With B3LYP-D4/C-PCM, we obtain for the fourth transition state in the aqueous oxidation of the Si-B bond of SiH2(OH)-BH3⁻ (a cluster model of boron-doped silicon) by H2SO5 (3 further explicit waters, etchant at 1 mol/L, its parts already together, multistep oxidation; at this point: B-O forms, Si-B breaks, O-O breaks and 2 H transfers) a Si-B distance (bond to the leaving group) of 2.533 Å and a magnitude of the imaginary frequency of 684 cm-1.